{"formula": "c-BN", "case": "Na_{B}, net charge -2 e", "xc": "PBEsol (partly with r²SCAN force constants) + T-matrix", "remark": "not checked against measurements; the defect's scattering is probably a little low; a weak resonance can come from the cell's size", "ν_res for phonon scattering [THz]": 7.5}